DFT results

[transition-state theory on r2SCAN+rVV10 (no better than guessing on published processes)] clean Ru(0001) vs. β-Si3N4(0001) (6.0 OH/nm², 6.0 NH/nm²), initial uptake of tricarbonyl(trimethylenemethane)ruthenium after the inhibitor acetylacetone (enol) (100 Pa; a full layer wherever it stays), precursor gas at 10 Pa (remark: this method missed its lab check on sticking probabilities; first steps on ideal surfaces, not a film's selectivity; the slab has a lower form; this approach missed its lab check on selectivity; uptake on Ru(0001) is rough; uptake on hydroxylated Si3N4 may be too low): log₁₀(r(Ru(0001))/r(hydroxylated Si3N4)), T = 150 °C = 6.8, log₁₀(r(Ru(0001))/r(hydroxylated Si3N4)), T = 250 °C = 6.3
[HSE06] 3C-SiC, chromium dopant on a carbon site (remark: this method missed its lab check): lowest value of q among the stable charge states = 0.00 e
[r²SCAN] InGaZnO4 with an amorphous structure, Ga atom (bonded to 4 O; 2.92 Å from the defect) at an O vacancy holding one H (charge +1; as H on metal; the missing O was bonded to 1 In, 1 Ga and 1 Zn; nearest metals Zn at 1.9 Å, Ga at 2.0 Å, In at 2.2 Å, Ga at 2.6 Å and Ga at 2.9 Å) (remark: not checked against measurements; a learned potential made the glass; without the cell's charged background, about 0.2 eV higher per unit of positive charge; with the core hole its sign may differ): Ga 1s BE shift (initial state only) vs. mean Ga BE of the defect-free film = 0.03 eV, initial-state contribution to the Ga 1s binding energy shift, referenced to the same atom with no defect present = 0.09 eV
[RPBE//r2SCAN+rVV10] bulk InF3 crystal (space group R-3c), etch reaction InF3(s) + H2(g) → InHF2(g) + HF(g) (remark: only r2SCAN+rVV10 has a lab check's verdict): ΔE_overall per atom removed = 1.98 eV
[HSE06] quartz (SiO2) (space group No. 154), oxygen vacancy paired with a tin dopant on a silicon site, charge +1, spin 1/2, about C1 symmetry, nucleus: Si with 4 O at 1.60 to 1.62 Å, 3.31 Å from the atom with the most spin (remark: this charge is never the stable one): integrated spin magnetization in the atom's Voronoi volume = 0.007 electrons, site-projected net spin of s character (PAW sphere) = 0.003 electrons, integrated p spin density inside the atomic PAW sphere = 0.004 electrons, integrated d spin density inside the atomic PAW sphere = 0.002 electrons
[r2SCAN+rVV10] amorphous Si3N4 surface with 4.3 NH2 nm⁻² and 4.3 NH nm⁻², reaction [C5H7O2]* + Ru(chd)(CO)3 → [C5H7O2]Ru(chd)(CO)2* + CO (Ru(chd)(CO)3 = tricarbonyl(1,3-cyclohexadiene)ruthenium) at a full inhibitor layer of acetylacetone (enol) (bound by Hacac + NH2* → C5H7O2* + NH3; 3.4 per nm²), less one molecule per cell,, 1.16 nm² periodic slab model (remark: not checked against measurements; its edge-sharing tetrahedra may be unusually reactive; one patch of a glass that a learned potential made; the separated products may be too high; the slab has a lower form): net reaction energy with reactants and products at infinite separation = 0.82 eV
[PBEsol on HSE06 geometries] alpha-Al2O3 (space group R-3c), Mg on Al's site, charge +1, spin 1, about C1 symmetry, nucleus: Al with 6 O at 1.83 to 1.99 Å, 6.31 Å from the atom with the most spin: ²⁷Al quadrupolar coupling constant = -2.93 MHz, integrated spin magnetization in the atom's Voronoi volume = -0.004 electrons
[rev-vdW-DF2] F-transfer step from adsorbed SiH2F to the W(110) surface, SiH2F* → SiH2* + F* (remark: this method missed its lab check): ETS − EIS, with the adsorbed reactant as initial state = 0.71 eV
[r2SCAN+rVV10] (110)-stacked superlattice of perovskite-structured SrTiO3 and LaAlO3, 3 and 1 cation planes in turn, stress-free, space group Pmma, pseudocubic axes a ≤ b (remark: this method missed its lab check; omits the quantum motion that keeps real SrTiO3 non-polar): wavenumber of the soft transverse optical phonon polarised along a = 109 cm^-1, ω_soft (E ∥ b) = 109 cm^-1, frequency of the soft mode polarized along c = 81 cm^-1, soft-mode dielectric strength normalised to the sum over all polar phonons (E ∥ a) = 0.24, fractional soft-mode contribution to ε_ion along b = 0.24, soft-mode fraction of the ionic dielectric tensor component ε_ion,cc = 0.34
[r2SCAN+rVV10//rev-vdW-DF2] Rh(CH2CHCH2)3* dissociation to Rh(CH2CHCH2)2(CH2CHCH)* + H* on O/Rh(111) with 5.1 O atoms/nm², periodic surface cell of 1.57 square nanometres (remark: the same calculation in rev-vdW-DF2 missed its lab check on clean surfaces' barriers; any barrier to entering the layer is left out; the slab's lower magnetic state isn't used): transition-state energy referenced to the vapour-phase reactant = -0.92 eV
[ωB97M-V/C-PCM//B3LYP-D4] Ge-H bond breaking on germanium with H2O as the attacking species (GeH(GeH3)F-H cluster, aq.), in neat water with 3 additional explicit waters, associative route (remark: this method missed its lab check; no saddle was found, so a constrained structure stands in for it): Gibbs free energy of the first transition state (Ge-O bond formation) relative to the separated reactants at 25 °C = 31.6 kJ mol⁻¹
[harmonic transition-state theory on r2SCAN+rVV10//rev-vdW-DF2] the reaction CH3O* → CH3* + O* on Al/Ir-terminated IrAl(110) (remark: the same calculation in rev-vdW-DF2 missed its lab check on barriers): log10 k_fwd (s⁻¹) at 200 °C = -3.4, log10 k_fwd (s⁻¹) at 300 °C = -0.5, log10 k_fwd (s⁻¹) at 400 °C = 1.6, log10 of the backward rate constant in site⁻¹ s⁻¹ at 300 °C and unit coverages = -4.3
[HSE06] SiO2 on Si3N4, Si atom (bonded to 1 O at 1.61 Å, 2 N at 1.67 to 1.80 Å and 1 Cl at 2.02 Å; bonded to the added Cl; 0.8 Å into the amorphous Si3N4 from the interface) at a Si dangling bond (backed by two N and one O) with added Cl (charge 0; 0.1 Å into the amorphous SiO2 from the interface) in a stack (remark: one small model of the interface): net charge on Si from ground-state IAO population analysis = 1.48 e
[r2SCAN+rVV10] m-HfO2 (011) slab in vacuum (P21/c, 16 cation layers), zero adsorbate coverage (remark: not checked against measurements): mean d(M–O_2c) at the surface = 1.97 Å, mean QTAIM charge of surface O with 2 nearest-neighbour cations = -1.22 e, mean d(M–O_3c) at the surface = 2.12 Å, mean QTAIM charge of surface O with 3 nearest-neighbour cations = -1.32 e
[scalar-relativistic r2SCAN] isolated Sb⁰–Tl⁰ atom pair, lowest of the calculated electronic states: ε_HOMO(R = 2.6 Å) = -4.50 eV
[ωB97X-D3(BJ)] transition state for the oxidative addition reaction Co(CO)3 + H2O → CoH(OH)(CO)3 in the gas phase, on the S = 1/2 spin surface: O···H separation in the bond undergoing cleavage = 1.47 Å, Mayer bond order for the O-H bond being cleaved = 0.33, forming Co–O bond length = 1.93 Å, Mayer's bond order for the nascent cobalt-oxygen bond = 0.59, forming Co–H bond length = 1.47 Å, Mayer's bond order for the nascent cobalt-hydrogen bond = 0.58